Simulation summary

tetragonal YUO₄ (I4₁/amd, #141) | HSE12s | maximum spin magnetic moment on a single atom 0.886 μ_B
monoclinic ScSbSe₃ (P2₁/m, #11), sheet, 2-layer | BEEF-vdW | VBM depth below vacuum 5.74 eV
rhombohedral Sr₂NiCu (R3m, #160) | r2SCAN | atomic volume 29.9 Å3/atom
orthorhombic GaTaO₄ (Pnc2, #30), (110) surface plane, 8.5 Å thick layer | PBEsol | E_surf 1.36 J/m²
orthorhombic Ge₃O₄ (Pbam, #55), (010) surface plane, 8.4 Å thick layer | HSE06 | VBM depth below vacuum 6.36 eV
monoclinic Pd₈ZnIn₂ (C2/m, #12) | PBEsol | E_form -0.40 eV/atom
orthorhombic ZrIr₆Al₅ (Cmmm, #65) | r2SCAN | atomic volume 14.3 Å3/atom
trigonal Sr₆AgCu (P3̄1c, #163) | r2SCAN | near-Fermi-level density of states (DOS, window half-width ≈ 0.4 eV) 0.892 states/eV per atom
tetragonal MgYAgAu (I4/mmm, #139) | r2SCAN+SOC | near-Fermi-level density of states (DOS, window half-width ≈ 0.4 eV) 0.492 states/eV per atom | E_mix (ref. MgYAu₂ and MgYAg₂, both P4/mmm) -13.58 meV atom⁻¹
monoclinic Mg₂Pt₃Pd₂ (C2/m, #12), Fe(Pt) (next to 3 Mg, 5 Pd and 4 Pt), substitution level 1/12 | MGGAC | near-Fermi-level density of states (DOS, window half-width ≈ 0.4 eV) 0.507 states/eV per atom | spin polarization near the Fermi level -13.78 % | total spin moment per cell 4.198 μ_B | maximum spin magnetic moment on a single atom 3.454 μ_B
tetragonal ordered Ba₀.₂₅Sr₀.₇₅S (P4/mmm, #123), (110) surface plane, 6.1 Å thick layer | PBEsol | E_surf 0.39 J/m²
SrMnZrN3 (P21/m), (001) surface, 14.6 Å film | vdW-DF2 | near-Fermi-level density of states (DOS, window half-width ≈ 0.2 eV) 0.368 states/eV per atom | spin polarization near the Fermi level -0.08 % | maximum spin magnetic moment on a single atom 1.310 μ_B